We ran r²SCAN molecular dynamics on the recoil ejection of O from the surface of initially bare cubic TaN(100), then modified (N replaced by O: 1.3 per nm²) (outward normal impulse on an outermost oxygen atom bound to 1 surface tantalum atom, 0.77 nm² simulation cell at 0 K) (remark: not checked against measurements) and found that its critical recoil energy is 8.97 eV and its recoil-threshold to frozen-atom-removal energy ratio is 1.02.

When a surface Si atom (bonded to 4 Ni and Si, and to I of the adsorbate; level with the adsorbate-free surface's top heavy atom) beside intact adsorbed SiI4 on clean NiSi(010) (Pnma setting, b the shortest axis) (adsorbed at an areal density of 0.89/nm²) is calculated with r²SCAN on r²SCAN+rVV10 geometries (remark: the thin slab distorts; the surface is metastable, as it has a lower form; partly dissociated, with a bond stretched by over 18%; at best metastable, as a reacted form is lower), the Q_Bader of Si (ground state) is 0.42 e and the QTAIM charge of Si in the presence of the core hole, including the hole's charge is -0.34 e.

When the (In_Ga–F_N) defect complex in wurtzite GaN (charge 0, atom: F with 3 Ga at 1.93 to 2.27 Å and 1 N at 2.50 Å, part of the defect) is calculated with r²SCAN ΔSCF (remark: such values missed their lab check, which had only other elements), the F 1s XPS chemical shift vs. F on the N site (q = +2) is -1.96 eV, the F 1s BE shift due to initial-state effects, relative to the F-on-N defect at q = +2 is -2.10 eV and the final-state contribution to the F 1s core-level shift relative to F on the N site in charge state +2 is 0.14 eV.

We ran r²SCAN on r²SCAN+rVV10 geometries on hexagonal 2H-MoSe₂ (P63/mmc) with Mo sites 4.17% occupied by Hf (6.7×10²⁰ dopants/cm³) (bulk layered structure, periodically repeated neutral impurities, r2SCAN+rVV10 lattice of the pure host, spin-orbit coupling not included) (remark: the same calculation in HSE06 missed its lab check) and found that its m*_opt along c (rigid-band model of the undoped host at the same hole density) is 1.34 m_0 and its conductivity effective mass perpendicular to c for the undoped host with rigid bands at the same hole concentration is 0.893 m_0.

When disorder due to antisite defects in CoSi₂ (space group Fm-3m) (LRO parameter η = 0.50 (η = 1 perfectly ordered, η = 0 random), spins initialized parallel) is calculated with LDA on PBEsol geometries (remark: the lattice partly rebuilt itself on relaxing; a cell changed shape, which a film might not allow; not fully relaxed), the density of states at the Fermi level is 0.43 states/(eV atom) and the excess energy per atom over the defect-free crystal is 0.315 eV per atom.

We ran ωB97M-V/SMD//B3LYP-D4 on the aqueous cleavage of the Mo-O bond of MoO2(OH)-OMoO2OH (a cluster model of MoO3) by OH⁻ (no further explicit waters, etchant at 1 mol/L, hydrolysis) (remark: this method missed its lab check; includes the metal's uptake of water; the metal may hold too few waters; with so few waters the separated reactants lie too high, so the etchant seems too reactive; forms with a further bridge, which can be much lower, were left out) and found that its E_elec(RC) rel. to isolated reactants is -185.8 kJ mol⁻¹, its Eel(TS) − ΣE_el(isolated reactants) for Mo–O cleavage is -164.1 kJ mol⁻¹ and its E_elec(PC) rel. to isolated reactants is -167.5 kJ mol⁻¹.

We ran DFT-r2SCAN on Ag at the coincidence interface of Mo(110) with bcc Ta(110) (one solute atom per 0.63 nm², matched at 9:8 surface cells, rotated by 19.5°, Ta strained by 1.1% and 1.1%) (remark: this method missed its lab check; an idealized interface, with no sites tried inside the Ta; an atom of the conductor has entered the other material) and found that its Rice-Wang strengthening energy per solute atom (positive = strengthening, negative = embrittling), solute remaining on the Ta surface is -2.80 eV and its change in work of separation per area for cleavage that leaves the solute on tantalum is -0.71 J/m2.

When an In atom (neighbours O at 2.08, 2.09, 2.12, 2.14 and 2.22 Å; nearest metal Zn at 2.96 Å) in amorphous mixed oxide of indium, gallium and zinc in the atomic proportions 1:1:4 (melt-quench model no. 5, without defects) is calculated with LAK ΔSCF on r²SCAN geometries (remark: not checked against measurements; a learned potential made the glass), the In 3d chemical shift in binding energy, referenced to the average of all In sites in the defect-free film is -0.05 eV.

When Cd-doped SiGe (F-43m, 7.3×10²⁰ cm⁻³, 3.12% of Ge sites substituted) (non-SOC calculation, ordered alloy host at its undoped r2SCAN lattice constants, periodic neutral impurity array) is calculated with LAK on r²SCAN geometries (remark: not checked against measurements; its carriers are neither clearly free nor bound; the valence band edge is ill-defined), the doping-induced valence-band-edge shift ΔEv for the lowest split component (minority spin) is -0.471 eV, the spectral weight of the lowest-lying minority-spin level derived from the valence-band edge is 35 %, the minority-spin VB edge shift (doped − undoped), second-lowest split level is 0.447 eV and the share of the valence-band-edge spectral weight in its second-lowest split component (minority spin) is 63 %.

When a near-interface Si vacancy in Si₃N₄/Si(111) (3.7 Å into the Si from interface 1, Si coordination 4) is calculated with DFT-HSE06 (remark: one site in one model; the defect moves or rebonds away from this site; this method missed its lab check), the effective correlation energy U (negative for negative-U behavior), charge state +1 is -0.91 eV, the effective correlation energy U (negative for negative-U behavior), charge state 0 is 1.66 eV and the effective correlation energy U (negative for negative-U behavior), charge state -1 is 0.52 eV.

We ran r²SCAN+rVV10 on the reaction O-H* + Ta(NtBu)(NEt2)3 → O-Ta(NtBu)(NEt2)2* + HNEt2 (first ligand exchange) on amorphous Ta₂O₅ with 4.7×10¹⁴ OH/cm² (1.27 nm² slab cell) (remark: one patch of a glass that a learned potential made) and found that its ZPE correction to the adsorption energy of the unreacted adsorbed state is 0.01 eV and its ΔZPE of reaction (separated reactants → separated products) is 0.06 eV.

When the antipolar Pbca phase of Hf₀.₅Zr₀.₅O₂ with Ba and Nb substituted on 6.25% and 12.5% of the cation sites, respectively (stress-free, Hf₁₃Zr₁₃Nb₄Ba₂O₆₄ SQS supercell, one configuration) is calculated with DFT (LDA) (remark: not checked against measurements), the shortest pseudocubic lattice parameter is 4.999 Å, the middle pseudocubic lattice parameter is 5.045 Å and the maximum pseudocubic lattice parameter is 5.224 Å.

When an H that isn't a hydroxyl's at an O vacancy holding one H (charge 0; with one electron trapped on metals) in amorphous mixed oxide of indium, gallium and zinc in the atomic proportions 2:3:1 is calculated with DFT-r2SCAN (remark: not checked against measurements; a learned potential made the glass; such forms are almost never the stable ones; some sites may ionize in a larger cell; some sites aren't minima in HSE06; some sites have a separate and much higher structure than the next lower charge's), the A_iso, ¹H (mean, 8 sites bonded to 1 In and 1 Ga) is 68 MHz and the A_iso, ¹H (mean, 3 sites bonded to 1 In and 1 Zn) is 118 MHz.

When gallium vacancy near the heterointerface of pseudomorphic Al₀.₂₅Ga₀.₇₅N grown on GaN(0001) (3.5 Å into the Al₀.₂₅Ga₀.₇₅N from interface 2, the N-face (000-1) of GaN against Al₀.₂₅Ga₀.₇₅N, site bonded to 4 N) is calculated with DFT-HSE06 (remark: one site in one model; this method missed its lab check), the effective correlation energy U (negative for negative-U behavior), charge state -1 is 0.35 eV and the effective correlation energy U (negative for negative-U behavior), charge state -2 is 0.41 eV.

We ran harmonic transition-state theory on RPBE//rev-vdW-DF2 on SiHBr₂_ads → SiHBr_ads + Br_ads on silicon-terminated tetragonal WSi₂(112) (remark: the surface itself rearranges; no saddle, as the path falls straight to the products) and found that its log10 kb (s⁻¹ per site, unit coverages) at 300 °C is 5.7.

We ran DFT-r2SCAN on a vacancy of Hf next to a vacancy of O in monoclinic HfO2 (space group P21/c) (on the O site with 3 Hf neighbours at a mean 2.08 Å, net spin 1 μB at charge -1 and 0 μB at charge -2) (remark: one charge is never the lowest (negative U); the host also self-traps holes; such energies were too low in their lab check) and found that its vertical hole photoionization energy of the defect in charge state -1 is 2.20 eV.